Simulation summary

formation of Al(N(CH3)2)* and F* from Al(N(CH3)2)F* on the Al-terminated (10-11) facet of Ni2Al3
functional: rev-vdW-DF2
remark: this method puts whole depositions too far uphill
ΔEr (each adsorbed species calculated separately): 0.09 eV

splitting of surface-bound HF into adsorbed fluorine and hydrogen atoms on Al/Ru-terminated RuAl(110)
functional: r2SCAN+rVV10//rev-vdW-DF2
remark: not checked against measurements; the slab's lower magnetic state isn't used
ΔEr (each adsorbed species calculated separately): -1.37 eV

reaction Mo(N(CH3)2)4* + H* → Mo(N(CH3)2)3* + HN(CH3)2* on Si-terminated hexagonal MoSi2(10-11)
functional: r2SCAN+rVV10//rev-vdW-DF2
remark: this method puts whole depositions too far uphill
ΔEr (each adsorbed species calculated separately): -1.36 eV

elementary step PtO(CH2CHCH2)* + * → PtO* + CH2CHCH2* on Pt(111)
functional: rev-vdW-DF2
remark: this method puts whole depositions too far uphill
ΔEr (each adsorbed species calculated separately): -0.22 eV

amorphous phase of ZnSnO3, reaction Sn-O + NH3 → Sn-NH2 + H-O of one molecule with one Sn-O bond, single typical site, bond length 2.04 Å, target Sn coordination: 6 O, leaving O coordination: 2 Sn and 1 Zn, angles to the bond at O: 127°, 128°
functional: r2SCAN+rVV10
remark: this method missed its lab check on reaction energies; a learned potential made the glass; other bonds change too; the search is unsure in glasses with a metal; includes a lasting rearrangement of the glass
reaction energy ΔE referenced to the isolated molecule and the bare glass, negative if favorable: 0.99 eV

fragmentation of adsorbed AlH(CH3) into AlH and CH3 adspecies on Al-terminated NiAl(100)
functional: RPBE//rev-vdW-DF2
remark: this method puts whole depositions too far uphill
ΔEr (each adsorbed species calculated separately): -0.18 eV

the reaction CH3CH2OH* → CH2CH2OH* + H* on Ru(0001) precovered with 1.3 cod per nm², 1.59 nm² cell, cod: 1,5-cyclooctadiene
functional: r2SCAN+rVV10//rev-vdW-DF2
remark: not checked against measurements
ΔEr (each adsorbed species calculated separately): -0.30 eV

surface dissociation step Ti(CH3)Cl2* + * → Ti(CH3)Cl* + Cl* on Si/Ti-terminated Ti5Si3(0001)
functional: rev-vdW-DF2
remark: this method puts whole depositions too far uphill; the program warned about an electronic state
ΔEr (each adsorbed species calculated separately): -0.55 eV

amorphous Si2N2O, reaction Si-O + CH3OH → Si-OCH3 + H-O of one molecule with one Si-O bond, at one 1.64 Å bond picked as typical, with the attacked Si bonded to 1 O and 3 N, and the leaving O to 2 Si at an angle of 114° to the bond
functional: r2SCAN+rVV10
remark: this method missed its lab check on reaction energies; a learned potential made the glass; other bonds change too; the attacked bond doesn't fully break
reaction energy ΔE referenced to the isolated molecule and the bare glass, negative if favorable: 2.55 eV

bond scission in adsorbed SiClF3 yielding SiF3* + Cl* on the Ni/Si termination of NiSi(010) (Miller indices for b < a < c)
functional: rev-vdW-DF2
remark: not checked against measurements
ΔEr (each adsorbed species calculated separately): -0.97 eV

F-terminated Si(100)-(2×1) (one F per dimer atom), etch step (*Si)2(*SiF)SiF → the surface without it + SiF2(g) (SiF2 leaving, with its neighbour's F; doped with P; P in place of a subsurface Si, two bonds from the site), periodic slab with a lateral area of 1.18 nm²
functional: rev-vdW-DF2//r2SCAN+rVV10
remark: r2SCAN+rVV10 missed its lab check on desorption; a state is metallic, and so sensitive to the k-mesh; for the first to leave a perfect terrace; for very heavy doping, and the dopant's effect is uncertain by about 0.1 eV
reaction energy to separated products: 3.62 eV

α-quartz SiO2(0001) with 9.7 Q2 silanols (OH groups) per nm², etch step (*O)SiF3 + HF(g) + NH3(g) → *OH + NH3(g) + SiF4(g) (HF breaking the last Si-O back bond, with NH3 as the proton's relay; once the site has reacted with 1 HF), lateral cell area of 1.44 nm²
functional: ωB97M-V//r2SCAN+rVV10 with a CCSD(T) cluster correction
remark: not checked against measurements
net reaction energy including product desorption, relative to the separated reactants: -0.23 eV
ΔE_rxn (separated reactants → adsorbed products, before desorption): -1.26 eV
E_des of both gaseous products: 1.03 eV

reaction SiH3CH3* → CH3* + SiH3* on Si-terminated C54-TiSi2(111) precovered with 1.7 C6H6 per nm², simulation cell of 1.82 nm² in the surface plane
functional: r2SCAN+rVV10//rev-vdW-DF2
remark: not checked against measurements; an adsorbed state may be short-lived
ΔEr (each adsorbed species calculated separately): 0.07 eV

(10-10) surface of AlN with one NH2 bonded to each outermost aluminum atom and one H to each outermost nitrogen atom, etch step *Al + *NH + HF(g) + H2O(g) → *Al-F + *NH-H + H2O(g) (HF splitting its H-F bond over Al and NH, with H2O as the proton's relay), periodic slab with a lateral area of 0.93 nm²
functional: rev-vdW-DF2//r2SCAN+rVV10
remark: not checked against measurements; other bonds change too
energy of the separated products relative to the separated reactants: -0.73 eV

hydroxylated bixbyite In2O3 (111) bearing 3.4 bridging OH/nm², reaction O-H* + SiH2Cl2 → O-SiH2Cl* + HCl (first ligand exchange), periodic cell with a 1.78 nm² cross section
functional: HSE06-D3(BJ)//r2SCAN+rVV10
remark: not checked against measurements
reaction energy from separated reactants to separated products at the most favorable site found: -0.79 eV

(000-1)-oriented 4H-SiC in which every outermost carbon atom carries one hydrogen atom, etch step F2(g) → F (on a further H) + F (on the site's neighbour Si), with the surface's C-Si and C-H parted, which frees HF (the first reaction of F2 near the C-Si back bond of (*Si)3CH), periodic slab with a lateral area of 0.98 nm²
functional: r2SCAN+rVV10
remark: not checked against measurements; on the hexagonally stacked one of this polytype's two terraces; the path was followed in a higher electronic state
energy of the product state with respect to the non-interacting reactants: -3.24 eV

SiBrCH3* → SiCH3* + Br* on W(110)
functional: rev-vdW-DF2
remark: not checked against measurements
ΔEr (each adsorbed species calculated separately): -4.18 eV

the reaction AlH(CH3)2* → AlH(CH3)* + CH3* on Al/Co-terminated CoAl(110) precovered with 6.6 Cl per nm², 0.91 nm² cell
functional: RPBE//rev-vdW-DF2
remark: this method puts whole depositions too far uphill; a bond is so stretched that an adsorbate may be little more than its pieces; an adsorbed state may be short-lived
ΔEr (each adsorbed species calculated separately): -0.13 eV

the reaction SiOC(CH3)(CHC(CH3)(O))* → acac* + Si* on Rh(100), acac: acetylacetonate
functional: optB88-vdW//rev-vdW-DF2
remark: not checked against measurements
ΔEr (each adsorbed species calculated separately): -0.12 eV

reaction Al(CH3)3* → Al(CH3)2* + CH3* on Al/Cu-terminated θ-CuAl2(101)
functional: RPBE//rev-vdW-DF2
remark: this method puts whole depositions too far uphill
ΔEr (each adsorbed species calculated separately): -0.43 eV

CH3C(CH2)OH* → CH3C(CH)OH* + H*, Al/Cu-terminated η2-CuAl(001), axes b < c < a
functional: optB88-vdW//rev-vdW-DF2
remark: not checked against measurements
ΔEr (each adsorbed species calculated separately): 0.54 eV

borophosphosilicate glass (BPSG) with 3 B and 2 P atoms per 14 Si atoms (Si28B6P4O75 cell), reaction B-O + CH3OH → B-OCH3 + H-O of one molecule with one B-O bond, 3-bond average, typical sites
functional: r2SCAN on r2SCAN+rVV10 geometries
remark: the same calculation in r2SCAN+rVV10 missed its lab check on reaction energies; the glass is a bond-switching model; at some sites the attacked bond doesn't fully break; at some sites the energy may include a settling of the glass
reaction energy ΔE referenced to the isolated molecule and the bare glass, negative if favorable: 0.33 eV

amorphous phase of Al3O3N, reaction Al-O + NH3 → Al-NH2 + H-O of one molecule with one Al-O bond, at one 1.78 Å bond picked for a low transition state and for a low product, with the attacked Al bonded to 4 O and 1 N, and the leaving O to 3 Al at angles of 131° and 134° to the bond
functional: rev-vdW-DF2 on r2SCAN+rVV10 geometries
remark: the same calculation in r2SCAN+rVV10 missed its lab check on reaction energies; a learned potential made the glass; other bonds change too; the search is unsure in glasses with a metal; the attacked bond doesn't fully break
reaction energy ΔE referenced to the isolated molecule and the bare glass, negative if favorable: 0.40 eV

the reaction Rh(PF3)* → Rh* + PF3* on Si-terminated MnP-type RhSi(011) (axes b < a < c) precovered with 15.2 Si per nm², 1.58 nm² cell
functional: optB88-vdW//rev-vdW-DF2
remark: this method puts whole depositions too far uphill
ΔEr (each adsorbed species calculated separately): 1.42 eV

surface reaction SiH2OC(CF3)(CHC(CF3)(O))(ads) → hfac(ads) + SiH2(ads) on Ir(100), hfac: hexafluoroacetylacetonate
functional: r2SCAN+rVV10//rev-vdW-DF2
remark: not checked against measurements
ΔEr (each adsorbed species calculated separately): -0.18 eV

amorphous phase of Ga2O3, reaction Ga-O + HBr → Ga-Br + H-O of one molecule with one Ga-O bond, lowest-lying among such bonds considered
functional: r2SCAN on r2SCAN+rVV10 geometries
remark: the same calculation in r2SCAN+rVV10 missed its lab check on reaction energies; a learned potential made the glass; the search is unsure in glasses with a metal; the attacked bond doesn't fully break
reaction energy ΔE referenced to the isolated molecule and the bare glass, negative if favorable: -1.22 eV

*SiBrCl → *SiCl + *Br on Mo5Si3(110) (Si-terminated)
functional: RPBE//rev-vdW-DF2
remark: not checked against measurements
ΔEr (each adsorbed species calculated separately): -0.36 eV

the reaction Zr(N(CH3)2)3(Cp)* + H* → Zr(N(CH3)2)2(Cp)* + HN(CH3)2* on Si-terminated ZrSi2(021) (axes c < a < b)
functional: RPBE//rev-vdW-DF2
remark: this method puts whole depositions too far uphill
ΔEr (each adsorbed species calculated separately): -0.19 eV

amorphous phase of La2Si2O7, reaction Si-O + HF → Si-F + H-O of one molecule with one Si-O bond, 3-bond average, typical sites
functional: r2SCAN+rVV10
remark: this method missed its lab check on reaction energies; a learned potential made the glass; the search is unsure in glasses with a metal; many such bonds gave no path; at some sites the attacked bond doesn't fully break
reaction energy ΔE referenced to the isolated molecule and the bare glass, negative if favorable: 0.15 eV

SiH4* → SiH3* + H* on Ru/Si-terminated CsCl-type RuSi(110) with 8.2 Cl/nm² preadsorbed, simulation cell of 0.97 nm² in the surface plane
functional: RPBE//rev-vdW-DF2
remark: not checked against measurements; the surface itself rearranges; the layer rearranges into a lower form than its reference; the layer has a lower arrangement that the search missed; the search may have missed a lower arrangement of the layer
ΔEr (each adsorbed species calculated separately): 0.14 eV

diamond(111), with one H on each top C atom, etch step (*C)3CH + F(g) → (*C)3C• + HF(g) (F• taking H), 0.88 nm² cell
functional: HSE06-D3(BJ)//r2SCAN+rVV10
remark: not checked against measurements
net reaction energy including product desorption, relative to the separated reactants: -1.49 eV
ΔE_rxn (separated reactants → adsorbed products, before desorption): -1.91 eV
reaction energy of the product desorption step: 0.42 eV

Ge(110) with one H on each top Ge atom, etch step (*Ge)(*GeH)2GeCl + Cl(g) → (*GeH)2GeCl2 + *Ge• (Cl• breaking the Ge-Ge back bond), lateral cell area of 1.36 nm²
functional: HSE06-D3(BJ)//r2SCAN+rVV10
remark: not checked against measurements; without the halogen atom's spin-orbit coupling
reaction energy ΔEr from the isolated reactants to the product: -1.57 eV